DFT results

* Ca3Au2Bi2 (111) surface (space group Cmmm, orthorhombic): PBEsol E_surf 0.64 J m⁻²
* Be2GeSiN4 (100) surface (space group I-4, tetragonal): r²SCAN+rVV10 E_surf 4.03 J m⁻²
* AgZnGaTe3 (031) surface (space group C2221, orthorhombic): r²SCAN+rVV10 E_surf 0.45 J m⁻²
* Sr2Ru3O8 (space group C2/m), (100) surface: r²SCAN E_surf 0.90 J m⁻²
* LiMgAg3 (10-3) surface (space group P21/m, monoclinic): r²SCAN E_surf 0.92 J m⁻²
* Mn2Ga5 (space group P4/mbm), (210) surface: r²SCAN E_surf 0.98 J m⁻²
* Gd2Ti2O7 (space group Fd-3m), (110) surface: r²SCAN E_surf 1.05 J m⁻²
* CdGeAsP (101) surface (space group I212121, orthorhombic): r²SCAN E_surf 0.71 J m⁻²
* Zr3FeN (130) surface (space group Cmcm, orthorhombic): r²SCAN E_surf 1.77 J m⁻²
* In2O3 (space group Pbcn), (001) surface: r²SCAN E_surf 1.48 J m⁻²
* Y4Pd3Ga16 (110) surface (space group P4/mmm, tetragonal): PBEsol E_surf 1.14 J m⁻²
* half-Heusler ZrRhBi (111) surface: r²SCAN (remark: may be polar) E_surf 1.67 J m⁻²
* YGaN2 (100) surface (space group Pmc21, orthorhombic): r²SCAN E_surf 1.23 J m⁻²
* L10 TiGa (110) surface: r²SCAN E_surf 1.59 J m⁻²
* RbLa2Ti2TaO10 (space group P4mm), (101) surface: r²SCAN E_surf 0.99 J m⁻²
* Mn2AlCr3S8 (01-12) surface (space group R-3m, rhombohedral): r²SCAN E_surf 0.79 J m⁻²